Computed values

low-cristobalite SiO2 (101) facet terminated by single silanols at 4.9/nm², C atom (in C8H21HfN2O; bonded to 2 H, N and C; one of 4 alike) of the adsorbed product of the step O-Hf(NEt2)3* + H2O → O-Hf(NEt2)2(OH)* + HNEt2 (earlier: Hf(NEt2)4 binds at O-H and loses NEt2 as HNEt2), coverage 0.61 per nm²
functional: HSE06 ΔSCF on r2SCAN+rVV10 geometries
remark: not checked against measurements; the product may have lower forms
core-level C 1s binding-energy shift (relative to C bonded to 2 H, N and C in gaseous Hf(NEt2)4): -0.07 eV

surface reaction CH3C(C)CH2_ads → CH3C(C)CH_ads + H_ads on CoAl(110), Al/Co termination
functional: RPBE//rev-vdW-DF2
remark: not checked against measurements
ΔE_rxn (species adsorbed separately): 0.12 eV

atomic Rh adsorbed on Rh(211)
functional: rev-vdW-DF2
shortest bond from adsorbate Rh to surface Rh: 2.53 angstrom

scission of surface-bound CH2OH into surface-bound CH2 and OH on Mo(110)
functional: optB88-vdW//rev-vdW-DF2
remark: not checked against measurements
ΔE_rxn (species adsorbed separately): -1.65 eV

reduced-density amorphous InGaZnO4 (ρ = 4.75 g cm⁻³), O atom (bonded to 2 In and 2 Zn; 1.53 Å from the defect) at an O vacancy (charge +2; the missing O was bonded to 1 In and 3 Zn; nearest metals In at 2.0 Å, Zn at 2.0 Å, Zn at 2.3 Å, Zn at 3.1 Å and Zn at 3.2 Å)
functional: r2SCAN
remark: not checked against measurements; a learned potential made the glass; without the cell's charged background, about 0.2 eV higher per unit of positive charge; with the core hole its sign may differ
initial-state oxygen 1s core-electron binding energy minus its mean value in the film without defects: 0.27 eV
initial-state contribution to the O 1s binding energy shift, referenced to the same atom with no defect present: 0.49 eV

reaction Rh(cyclo[CCHCHCHCH])(C2H4)2* → Rh(C2H4)2* + cyclo[CCHCHCHCH]* on Si-terminated MnP-type RhSi(011) (axes b < a < c)
functional: RPBE//rev-vdW-DF2
remark: the saddle has no imaginary mode on a rigid slab; the barrier may be too low, as DFT didn't follow the whole path
energy barrier for the surface reaction from the adsorbed initial state: 0.93 eV

perovskite SrTiO3 with 4 Ca for Sr in 8 formula units, one quasi-random cell, (001) film at +3% biaxial strain, space group Pm, pseudocubic axes a ≤ b, single domain at 0 K and fixed strain
functional: r2SCAN+rVV10 with PBEsol's Born charges and ε∞
remark: this method missed its lab check; the perovskite cell's tilts and polarity may come from its cation order; for one orientation of the dopants; the cell is polar, so this may be a frozen ferroelectric's response; omits the quantum motion that keeps real SrTiO3 non-polar
through-thickness large-signal dielectric constant κ for a ±1 MV/cm field swing: 46.8
induced OOP polarization at a bias field of 1 MV/cm: 4.06 μC/cm²
electrostatic energy density stored at 1 MV/cm along the film normal: 2.02 J/cm³

a 6-atom Ag cluster on bare wurtzite ZnO(10-10), unreacted with the surface
functional: r2SCAN+rVV10
remark: this method missed its lab check
energy of the heaped or upright form less the flat-lying form: 0.11 eV

SiHCl⁻ formation by electron attachment to gas-phase SiH2Cl with loss of a neutral hydrogen atom
functional: CCSD(T)//ωB97X-D3(BJ)
remark: not checked against measurements
thermochemical onset at 0 K: 1.36 eV

6.9 O/nm² at the interface of two hcp Ru(10-10) crystals, listed from the bottom up, close-packed rows parallel
functional: r2SCAN
remark: an idealized interface
q_Bader(O), interlayer average: -0.90 e
shortest O–Ru interatomic distance: 1.96 angstrom

Ti (P63/mmc, #194), In substituting for Ti at the I2 intrinsic stacking fault on (0001)
functional: r2SCAN
remark: this method missed its lab check
Δγ per 1% of sites (dilute random solution estimate): -29.2 mJ/m²

CaZn2 (Imma, #74), r2SCAN structure, axes a < b < c
functional: r2SCAN
ballistic-limit conductance per cross-sectional area, current crossing the (001) plane: 0.498 ×10¹⁵ S/m²
ballistic-limit conductance per cross-sectional area, current crossing the (100) plane: 0.522 ×10¹⁵ S/m²
ballistic-limit conductance per cross-sectional area, current crossing the (010) plane: 0.469 ×10¹⁵ S/m²
ballistic-limit conductance per cross-sectional area, current crossing the (110) plane: 0.503 ×10¹⁵ S/m²
ballistic-limit conductance per cross-sectional area, current crossing the (101) plane: 0.518 ×10¹⁵ S/m²
ballistic-limit conductance per cross-sectional area, current crossing the (011) plane: 0.488 ×10¹⁵ S/m²

HfZrO4 (P-1), Gd on Zr's site, an ordered alloy
functional: r2SCAN
number of unpaired non-4f electrons (q = +1): 0.0
number of unpaired non-4f electrons (q = 0): 1
number of unpaired non-4f electrons (q = -1): 0.0

Si(100)-(2×1) surface with every surface dimer terminated by one H per atom, etch step H2O2(g) → H2O (near the surface, with no covalent bond to it) + O (on a further Si and a further Si), with the surface's Si-Si parted (the first reaction of H2O2 near the Si-Ge back bond of (*Ge)2(*SiH)SiH; Ge in place of two of the site's Si neighbours), 1.18 nm² cell
functional: transition-state theory on RPBE//r2SCAN+rVV10
remark: r2SCAN+rVV10 missed its lab check on barriers; another bond may react more easily
log10 of the rate in s⁻¹ at which a free site reacts over the barrier with the gas at 1 Torr, 25 °C: -14.3
log10 of the rate in s⁻¹ at which a free site reacts over the barrier with the gas at 1 Torr, 250 °C: -7.3
log10 of the rate in s⁻¹ at which a free site reacts over the barrier with the gas at 1 Torr, 600 °C: -3.4

gas-phase reaction [PbF2]2 → 2 PbF2
functional: a collision-limit estimate on PBE0-D3(BJ)
remark: not checked against measurements
log₁₀ of the upper-bound high-pressure-limit rate coefficient in s⁻¹ at 200 °C: -0.3
log₁₀ of the upper-bound high-pressure-limit rate coefficient in s⁻¹ at 300 °C: 2.9
log₁₀ of the upper-bound high-pressure-limit rate coefficient in s⁻¹ at 400 °C: 5.2

an isolated pair of neutral Xe and Lu atoms, lowest electronic state found, relative to the separate atoms
functional: scalar-relativistic MP2
remark: not checked against measurements
E_int at R = 0.4 Å: 8313.1 eV
E_int at R = 0.8 Å: 747.6 eV
E_int at R = 0.9 Å: 464.9 eV
E_int at R = 1 Å: 302.2 eV
E_int at R = 1.1 Å: 201.7 eV
E_int at R = 1.2 Å: 136.2 eV